compound, space group, theory, result
(NH4)2SrFe(CN)6·2H2O, "C2/c, no. 15", r2SCAN+rVV10, average QTAIM charge of Sr 1.71 e; average QTAIM charge of Fe 1.04 e; average QTAIM charge of C 0.82 e; average QTAIM charge of O -1.23 e; average QTAIM charge of N -1.45 e; average QTAIM charge of H 0.53 e
RbKNbBr6, "P-31c, no. 163", r2SCAN+rVV10 shifted to the HSE06 gap, static refractive index n(0) 1.85; optical dielectric constant 3.42; n(589 nm) 1.85; birefringence Δn at long wavelengths 0.028; double refraction for 589 nm light 0.072; energy at which direct absorption first reaches 1 per micrometre 1.62 eV
SrCuAg, P-6m2, r²SCAN, modulus of rigidity 19.8 GPa; modulus of elasticity in tension 52.1 GPa; Poisson's ratio ν 0.31; density 5.88 g/cm^3; bulk modulus 44.1 GPa; universal anisotropic index 0.33
ferric selenite, "P63/m, no. 176", r2SCAN+U, stiffness coefficient c11 42.5 GPa; stiffness coefficient c12 21.2 GPa; stiffness coefficient c13 13.6 GPa; stiffness coefficient c33 116 GPa; stiffness coefficient c44 21.4 GPa
LiSr2InBr6, "R3, no. 146", r2SCAN+rVV10, In 5s PDOS per atom integrated over occupied states 1.9; normalized first moment of the occupied In 5s projected density of states about the VBM -2.26 eV; In 5p PDOS per atom integrated over occupied states 0.9; Br 4p PDOS per atom integrated over occupied states 5.7; normalized first moment of the occupied Br 4p projected density of states about the VBM -2.34 eV
Y3PS2, "Immm, no. 71", r²SCAN, stiffness coefficient c11 170 GPa; stiffness coefficient c12 29.3 GPa; stiffness coefficient c13 82.3 GPa; stiffness coefficient c22 235 GPa; stiffness coefficient c23 30.5 GPa; stiffness coefficient c33 162 GPa
In2SnTe4, P-42m, r2SCAN+rVV10, energy separation ΔE to the next valence band 1.40 eV
Mg2ZnAl2, "C2/c, no. 15", r²SCAN, C_abs/V of a small sphere in water (400–700 nm) 6.8 μm²/μm³; C_abs/V of a small sphere in water (700–1350 nm) 2.0 μm²/μm³
ordered AgIn0.5Al0.5, "Pmm2, no. 25", r²SCAN, average Bader volume of Ag 19.7 Å3; average Bader volume of In 20.1 Å3; average Bader volume of Al 14.2 Å3
RbSnVCl6, P312, r2SCAN+U+rVV10, depth of the other spin channel's band edge below the valence band maximum 0.48 eV; energy of the other spin channel's band edge above the conduction band minimum 1.47 eV
C15H12N4O, "P-1, no. 2", r2SCAN+rVV10, "calculated smallest direct band-gap energy Eg,dir 2.46 eV"
LiSrP, "P63/mmc, no. 194", r2SCAN shifted to the HSE06 gap, static refractive index n(0) 2.62; optical dielectric constant 6.89; n(589 nm) 3.03; birefringence Δn at long wavelengths 0.216; double refraction for 589 nm light 0.503; energy at which direct absorption first reaches 1 per micrometre 2.21 eV